Simulation summary

With r2SCAN+U, we obtain for CsZnVP6O18 (P1, triclinic) a second-order elastic constant C11 of 98.2 GPa, a second-order elastic constant C12 of 26.3 GPa, a second-order elastic constant C13 of 16.9 GPa, a second-order elastic constant C22 of 88.7 GPa, a second-order elastic constant C23 of 30.0 GPa and a second-order elastic constant C33 of 72.9 GPa.

With r²SCAN, we obtain for ordered Rb0.5K1.5O3 (R-3c, rhombohedral) a partial DOS of O 2p states at EF per eV and O atom of 1.45.

With r²SCAN, we obtain for Rb3Mg2PaO6 (C2/m) an energy offset between the first and second valence bands of 0.20 eV.

Calculations on Hg2CdTe2S (Cmc21) with HSE06 yield a calculated E_gap of 0.66 eV.

Calculations on CrPoO2 (R-3m, rhombohedral) with HSE06 yield a calculated E_gap of 0.00 eV.

Calculations on Ag5Au6Zn (Cmmm) with r²SCAN yield a volume-normalised absorption cross-section of a small spherical particle in water over 400–700 nm of 33 μm²/μm³ and a volume-normalised absorption cross-section of a small spherical particle in water over 700–1350 nm of 1.0 μm²/μm³.

Calculations on BaB2S3O13 (Pnma, orthorhombic) with r2SCAN shifted to the HSE06 gap yield a photon energy hν at the 1 per micron onset of direct absorption of 9.07 eV, a calculated absorption onset energy minus bandgap of 0.60 eV, a photon energy hν at the 10 per micron onset of direct absorption of 9.48 eV, a 589 nm absorption coefficient due to k-conserving transitions of 0.00 per μm and a theoretical maximum power conversion efficiency of a 0.5 μm thick solar cell from direct absorption of 0.0 %.

With r²SCAN, we obtain for Ca12Ag6In (Im-3, cubic) an average Bader charge of Ca of 1.20 e, an average Bader charge of Ag of -1.86 e and an average Bader charge of In of -3.21 e.